First-principles data

Formula  Symmetry  System  Theory  Result
hexagonal magnesium diboride  -  +3% uniaxial deformation along [11-20]  PET-OMAD-S (machine-learned potential)  lowest zone-center optical phonon frequency (negative if imaginary) 309.4 1/cm
Ti4Ga3Hg  I4/mmm  on the lattice of Ti4Cu3Hg  r2SCAN meta-GGA  lowest zone-center optical phonon frequency (negative if imaginary) 102.2 1/cm
Cu2Te2S  C2/m, No. 12  (001) plane strained biaxially by -1.5%  r2SCAN meta-GGA  lowest zone-center optical phonon frequency (negative if imaginary) 43.37 1/cm
HfMoSi  Ima2, No. 46  -  DFT (PBEsol)  lowest zone-center optical phonon frequency (negative if imaginary) 123.0 1/cm; λ 0.225; electron mean free path λ (300 K) 6.511 nm